First-principles data

monoclinic Ir$_2$PtNiSi$_4$ (No. 6), (100) in-plane biaxial strain of -2% by rSCAN -> average DOS within approximately ±0.2 eV of the Fermi level 0.239 states/eV per atom
MoReTe4 (P-6m2) by DFT (PBE) -> average DOS within approximately ±0.2 eV of the Fermi level 0.520 states/eV per atom, DOS spin polarization near E$_F$ 35.45 %, maximum site-projected spin moment 0.620 Bohr magnetons
cubic Ag$_3$CdNiSe$_4$ (No. 215), uniaxial [001] strain of +1%, laterally clamped by DFT-LDA -> average DOS within approximately ±0.2 eV of the Fermi level 0.778 states/eV per atom, DOS spin polarization near E$_F$ 0.24 %, maximum site-projected spin moment 0.595 Bohr magnetons
monoclinic Sr$_2$LaTaP$_4$ (No. 12) by DFT (PBEsol) -> average DOS within approximately ±0.2 eV of the Fermi level 0.208 states/eV per atom
monoclinic Ta$_2$NbCN$_2$ (No. 6), +3% (100) biaxial strain, out-of-plane dimension fixed by DFT (PBE) -> average DOS within approximately ±0.2 eV of the Fermi level 0.241 states/eV per atom, strain-induced change in total energy 42.58 meV/atom, average in-plane stress (tensile positive) 17.96 GPa
hexagonal VB$_2$ (No. 191), cell parameters taken from TiB$_2$ by SCAN -> average DOS within approximately ±0.2 eV of the Fermi level 0.503 states/eV per atom, ⟨v$_F$⟩ 4.273 10⁵ m/s
rhombohedral ordered Ta$_{0.4}$Nb$_{0.6}$C (No. 166), (0001) in-plane biaxial strain of +1% by rev-vdW-DF2 -> average DOS within approximately ±0.2 eV of the Fermi level 0.383 states/eV per atom
W2CuAl5 (P4/mmm), -1.6% biaxial strain in the (110) plane by SCAN (remark: doubtful) -> average DOS within approximately ±0.2 eV of the Fermi level 0.092 states/eV per atom